{"formula": "isolated slab with 10 metal-atom layers built from bulk ferroelectric Pca21 HfO2 in the (111) orientation", "case": "bulk P ∥ c, clean slab", "xc": "r2SCAN+rVV10", "remark": "not checked against measurements", "polar displacement in the middle of the film as a fraction of the bulk value, along the bulk displacement direction [%]": 75, "size of the in-plane polar shift between the cation and anion sublattices in the middle of the film [angstrom]": 0.219, "surface-normal component of the polar displacement at mid-thickness (cations vs. anions, toward the positive face) [angstrom]": 0.063}